Computed values

Ru interstitial in a-ZrO$_2$, charge +1, Fermi level at mid-gap, mean over cells' lowest sites
functional: HSE06 on r2SCAN geometries
remark: not checked against measurements; a learned potential made the glass
solution energy (against a free Ru atom): -3.69 eV

bare Si(100), with buckled dimers (p(2×2)), surface Si atom (bonded to 3 Si, and to O of the adsorbate; 0.5 Å below the adsorbate-free surface's top heavy atom) beside intact adsorbed MeOH, coverage 0.85 per nm²
functional: HSE06 ΔSCF on r2SCAN+rVV10 geometries
core-level Si 2p3/2 binding energy (from the vacuum level of the adsorbate-free surface, calibrated to one measured line): 105.30 eV
core-level Si 2p3/2 binding-energy shift (relative to the substrate's own line): 1.01 eV

surface reaction RuO$_4$_ads → RuO$_3$_ads + O_ads on Ru(0001) with 7.9 × 10¹⁴ cm⁻² of preadsorbed NH, 1.02 nm² cell
functional: rev-vdW-DF2
remark: this method missed its lab check on clean surfaces' barriers; the layer rearranges into a higher form than its reference, and a lower one may exist
energy of the transition state relative to the gas-phase reactant: -3.49 eV

gaseous pyrazole
functional: ωB97X-D3(BJ)
N-H bond length: 1.005 Å

tetragonal PbTiO$_3$:Bi (Bi_Pb at a head-to-tail 90° DW, wall plane (101)), charge +1, defect at (0, 0, 0) of the non-polar parent's cell, one defect per 89 Å² of wall
functional: PBEsol on r2SCAN+rVV10 geometries
remark: not checked against measurements; the periodic cell distorts the wall's potential step; uncorrected for its images' field, which can attract the wall; a lower bound
highest overall climb for the wall to pass the defect (easier direction): 0.258 eV
highest overall climb for the wall to pass the defect (harder direction): 0.328 eV

HfZrO$_4$ in Pc, defect pair of a Hf vacancy and an O vacancy (VHf–VO), polar orthorhombic phase, Hf and Zr in alternate (001) planes, charge -1, spin 1/2, on the O site with 2 Hf and 1 Zr at a mean 2.11 Å, about C1 symmetry, nucleus: O with 2 Hf at 2.06 to 2.13 Å, 1 O at 2.22 Å and 1 Zr at 2.23 Å, 2.22 Å from the atom with the most spin
functional: r2SCAN on HSE06 geometries
remark: this charge is never the stable one
quadrupole coupling eQVzz/h of ¹⁷O: -4.22 MHz
net spin on the atom (in its Voronoi cell): 0.305 electrons

In-Ga-Zn oxide (amorphous, 2:1:2 metal atomic ratio), O atom (bonded to 3 In and 1 Zn; 3.20 Å from the defect) at interstitial H (charge -1; as H on metal; nearest metals Ga at 1.7 Å, In at 1.9 Å, In at 3.0 Å, Ga at 3.0 Å and In at 3.2 Å)
functional: r2SCAN
remark: not checked against measurements; a learned potential made the glass; usually not the lowest form at this charge; without the cell's charged background, about 0.2 eV higher per unit of positive charge; with the core hole its sign may differ
initial-state O 1s binding-energy shift (relative to its element's mean in the defect-free film): 0.10 eV
initial-state O 1s binding-energy shift (relative to the same atom without the defect): -0.02 eV

second transition state in the aqueous cleavage of the Si-H bond of Si(GeH3)(OH)2-H (a cluster model of SiGe) by HF, 3 further explicit waters, etchant at 1 mol/L, associative path; at this point: Si-H breaks and H transfer
functional: B3LYP-D4/C-PCM
Si-H distance (bond to the leaving group): 1.714 Å
magnitude of the imaginary frequency: 658 cm-1